Computed values

Crystal, Space group, Case, Theory, Remark, Quadrupole coupling eQVzz/h of ¹¹⁵In [MHz], Net spin on the atom (in its Voronoi cell) [electrons]
bixbyite In₂O₃, Ia3̄, "Zr_In–Vac_In pair, charge -1, spin 1/2, on the In site with 6 O at a mean 2.18 Å and the In site with 6 O at a mean 2.19 Å, about C1 symmetry, nucleus: In with 6 O at 2.06 to 2.30 Å, 2.3 Å from the atom with the most spin", r2SCAN on HSE06 geometries, this charge is never the stable one, 109, -0.006